DFT results

r2SCAN gives Al4CO4 (space group Cmc21, no. 36) a magnetic moment per atom of 0.0 μ_B/atom. r2SCAN gives LuScS2 (space group P4/mmm, no. 123) a density ρ of 6.35 g cm⁻³, an energy relative to competing phases of 11 meV per atom, a cohesive energy of the solid of 5.65 eV atom⁻¹ and a Fermi-level density of states of 0.48 per eV per atom. r²SCAN+rVV10, for the best-conducting or the mean polarisation predicts that YSeS (space group Cmcm, no. 63) has an energy of the first plasmon for the polarisation of highest conductivity or averaged over polarisations of 2.78 eV. r²SCAN+D4 predicts that Te2SeO7 (space group Pnma, no. 62) has a frequency of the lowest-lying optic mode at the zone centre of 16 cm^-1, a highest zone-centre phonon wavenumber with the longitudinal-optical (LO) correction of 990 cm^-1 and a smallest principal static dielectric constant of 9.30. the Bethe-Salpeter equation (on r²SCAN's bands) predicts that YBr3 (space group Cmcm, no. 63) has a Bethe-Salpeter binding energy E_b of the first singlet exciton of 0.592 eV, an energy of the first bright exciton relative to the lowest singlet exciton of 150 meV, a total oscillator strength of the lowest bright exciton of 0.14 per nm³, a lowest bright exciton oscillator strength for optimally polarised light of 0.4 per nm³ and an exciton singlet–triplet splitting of 29.5 meV. PBE gives MgPd2Sn (space group Fm-3m, no. 225) a density ρ of 8.59 g cm⁻³, an energy relative to competing phases of -44 meV per atom, a cohesive energy of the solid of 3.69 eV atom⁻¹ and a Fermi-level density of states of 0.36 per eV per atom. r2SCAN predicts that TiMo (space group P4/nmm, no. 129) has a max. atomic moment of 0.56 μ_B, a μ_0M_s of 0.27 T, an absolute value of the spin polarization at E_F of 26 % and a ferromagnetic stabilization energy relative to the lowest competing magnetic order of 12 meV per magnetic atom. r²SCAN+D4 gives BN (space group Cmme) a density ρ of 2.23 g cm⁻³ and an energy relative to competing phases of 303 meV per atom. Experiment gives BN (cubic, zincblende, F-43m) a density of 3.48 g/cm³ (theoretical density).